First-principles data

## ZrTiCo in P4/nmm, tetragonal
DFT-r2SCAN results
mean Bader charge (Zr): 1.16 e
mean Bader charge (Ti): 1.10 e
mean Bader charge (Co): -2.26 e

## YMg2Cu2 in I4/mmm, tetragonal
DFT-r2SCAN results
volume: 19.5 Å³/atom

## LaRhCuGa2 in P4/nmm
DFT-r2SCAN results
remark: metallic, and in good metals electrons carry most of the heat
bulk over shear modulus: 2.31
longitudinal sound speed: 4.50 km/s
transverse sound speed: 2.36 km/s
mean sound speed: 2.64 km/s
Debye temperature: 297 K
minimum lattice thermal conductivity: 0.73 W/(m K)

## Ni12CuSn3 in P4/mmm, tetragonal
DFT-r2SCAN results
states at Fermi level with spin-orbit coupling: 0.79 per eV per atom

## Li2HgGa2I6 in P-1, triclinic
r²SCAN+rVV10 results
mean Bader charge (Li): 0.89 e
mean Bader charge (Hg): 0.00 e
mean Bader charge (Ga): 0.83 e
mean Bader charge (I): -0.57 e

## CsScP2S7 in C2, monoclinic
r²SCAN+rVV10 results
volume: 25.6 Å³/atom

## ScZrCu4Ga2 in P-6m2, hexagonal
DFT-r2SCAN results
states at the Fermi level: 0.35 per eV per atom

## NaAuUSe3 in Cmcm, orthorhombic
r²SCAN+rVV10 results
mean electron effective mass: 3.20 m_e

## Sr2La3Si7 in P-62m, hexagonal
DFT-r2SCAN results
interband ε2 (3 eV): 10
interband ε2 (5 eV): 7.9

## Sr8Fe3N8 in C2/m, monoclinic
DFT-r2SCAN results
states at the Fermi level: 0.19 per eV per atom

## La2PtO2 in I4/mmm, tetragonal
DFT-r2SCAN results
electrons per atom (filled shells, O 2p): 4.6
band centre from the valence band top (filled shells, O 2p): -3.00 eV

## ScHfN2 in P63/mmc, hexagonal
DFT-r2SCAN results
volume: 11.6 Å³/atom

## MgSi in P-1, triclinic
DFT-r2SCAN results
mean Bader charge (Mg): 1.58 e
mean Bader charge (Si): -1.58 e

## Mg2ZrPd in Cmcm
DFT-r2SCAN results
states at the Fermi level: 0.61 per eV per atom

## K3Ca2SnCl9 in P-3m1, trigonal
r²SCAN+rVV10 results
formation energy: -2.22 eV/atom

## Ba2CaIn2P4 in C2/m, monoclinic
r²SCAN+rVV10 results
electron mass (along b): 0.15 m_e
electron mass (along c): 0.73 m_e
electron mass (normal to the bc plane): 1.1 m_e